We ran r2SCAN+SOC on chlorine at the carbon position in Ni3InC (R-3m, No. 166) (1 of 7 replaced) and found that its density of states within about 0.4 eV of the Fermi energy is 0.425 states/eV per atom.

When a neutral selenium vacancy (site 2 of 2) in Sc4SiSe3 (I4/mmm, No. 139) (32 atoms/cell) is calculated with MS-PBEl, the density of states within about 0.4 eV of the Fermi energy is 0.410 states/eV per atom.